First-principles data

Q: What does transition-state theory on optB88-vdW//r2SCAN+rVV10 (no better than guessing on published processes) give for the initial uptake of tetrakis(dimethylamido)hafnium after the inhibitor butanal (100 Pa; a full layer wherever it stays) on W(110) (clean) vs. a-TiO2 (4.1 OH nm⁻²) (p_precursor = 10 Pa) (remark: r2SCAN+rVV10 missed its lab check on sticking probabilities; first steps on ideal surfaces, not a film's selectivity; one patch of a glass that a learned potential made; this approach missed its lab check on selectivity; uptake on TiO2 is rough; uptake on W(110) may be too high)?
A: The log10 of the uptake rate on W(110) over that on TiO2 (150 °C) is -16.1, the log10 of the uptake rate on W(110) over that on TiO2 (250 °C) is -15.1 and the log10 of the uptake rate on W(110) over that on TiO2 (350 °C) is -14.3.